Calculated properties

Calculations on gaseous MoO(Me-amd)2 (name: bis(N,N'-dimethylacetamidinato)oxomolybdenum) with ωB97M-V//ωB97X-D3(BJ) (remark: not checked against measurements; the ion is at best metastable) yield an anion vertical detachment energy of 0.34 eV.
Calculations on gaseous ZrI (name: zirconium monoiodide) with CCSD(T)//ωB97X-D3(BJ) (remark: not checked against measurements; probably a little low, as the bonds to iodine come out too short) yield an anion vertical detachment energy of 1.40 eV.